- clean Ru(0001) vs. amorphous HfO₂ with 6.7 OH/nm², initial uptake of tetrakis(dimethylamido)hafnium after the inhibitor butanal (100 Pa; a layer with a one-molecule gap in each cell wherever it stays), precursor at 10 Pa: transition-state theory on r2SCAN+rVV10 (no better than guessing on published processes) (remark: this method missed its lab check on sticking probabilities; first steps on ideal surfaces, not a film's selectivity; one patch of a glass that a learned potential made; the limits are for a further step that takes 1 s or no time; this approach missed its lab check on selectivity; uptake on HfO2 is rough; uptake on Ru(0001) may be too high) lower limit of log10 of the uptake rate on Ru(0001) over that on HfO2 (150 °C) -3.7, lower limit of log10 of the uptake rate on Ru(0001) over that on HfO2 (250 °C) -5.9, lower limit of log10 of the uptake rate on Ru(0001) over that on HfO2 (350 °C) -6.6, upper limit of log10 of the uptake rate on Ru(0001) over that on HfO2 (150 °C) -0.2, upper limit of log10 of the uptake rate on Ru(0001) over that on HfO2 (250 °C) -1.8, upper limit of log10 of the uptake rate on Ru(0001) over that on HfO2 (350 °C) -3.1